Simulation summary

Crystal	Space group	System	Method	Result	lab value
TiNiZn2	F-43m, No. 216	-	G₀W₀@r²SCAN	inelastic lifetime τ of 2 eV electrons in the G0W0 approximation 4.7 fs; inelastic mean free path (IMFP) of 2 eV electrons from G₀W₀ 1.6 nm; inelastic mean free path (IMFP) of 5 eV electrons from G₀W₀ 0.8 nm; G0W0 hole lifetime at 2 eV 5.2 fs; G0W0 hole inelastic mean free path at 2 eV 0.5 nm	-
Cd2ZnBe7Te10	Pmm2, No. 25	temperature: 300	Boltzmann equation in r²SCAN+rVV10	directionally averaged lattice thermal conductivity κ_L at 300 K from the r2SCAN phonon BTE 8.66 W/(m K); smallest principal value of the lattice thermal conductivity tensor at 300 K from r²SCAN with van der Waals interactions 3.27 W/(m K); r2SCAN+rVV10 anisotropy ratio (max/min) of the lattice thermal conductivity at 300 K 3.5; mean phonon Γ/ω (r2SCAN+vdW, 300 K) 0.7 %; Wigner coherence term as a fraction of the total lattice thermal conductivity at 300 K (r2SCAN, Boltzmann transport) 1.52 %	-
ZnIrSbS2	Pca21	-	r²SCAN+rVV10	rigidity modulus 68 GPa; elastic modulus (E) 173 GPa	-
FeZrTe	F-43m, No. 216	-	GGA-PBEsol	volume 18.1 A^3/atom	-
Ga3P2Se	P-3m1, No. 164	-	r²SCAN with spin-orbit coupling	E_inv (r2SCAN, negative for inverted bands) 0.52 eV	-
ScZrCoNiAs2	R3m	-	r2SCAN meta-GGA	computed smallest direct band-gap energy E_g,dir 1.32 eV	-
BiMgCdAlTe2	P3m1, No. 156	-	r²SCAN+rVV10	E_f -0.50 eV/atom	-
sinoite (disilicon dinitride oxide)	-	-	r2SCAN meta-GGA	E_f -1.83 eV/atom	formation enthalpy -925 kJ/mol (sinoite, 298.15 K)
vanadium disilicide	Ccce, No. 68	-	r2SCAN meta-GGA	ρ(300 K) 66.3 μΩ-cm	VSi2 (P6222): resistivity 66.5 μΩ cm (bulk cast sputtering target)
Y3AlPo6	Cmc2_1, No. 36	temperature: 300	r2SCAN meta-GGA	lattice thermal conductivity along [001] at 300 K obtained by solving the BTE with r2SCAN force constants 1.17 W/(m K)	-
Ca6La6ScGa6Al6Hf6SbO48	P1	-	r2SCAN meta-GGA	density ρ 5.88 g/cm^3; formation energy with respect to competing phases 13 meV/atom; cohesive energy per atom 6.47 eV/atom	-
double perovskite La2MnTiO6	-	-	Boltzmann equation in r²SCAN+U	relative contribution of phonon coherences to the lattice thermal conductivity at 300 K (BTE, r2SCAN+U) 13.93 %; r2SCAN+U BTE mode-averaged phonon linewidth normalized by frequency at 300 K 3.58 %	-
V5SiC2	I4/mcm	-	r2SCAN meta-GGA	E_f -0.61 eV/atom	-
Bi3SbS6	C2/m, No. 12	-	r²SCAN+D4	volume 26.8 A^3/atom	-
In8Pb2Sn	P-3m1, No. 164	-	r2SCAN meta-GGA	E_f 0.03 eV/atom	-
TiNb2	P-3m1, No. 164	-	r²SCAN+rVV10	rigidity modulus 43 GPa; elastic modulus (E) 118 GPa	-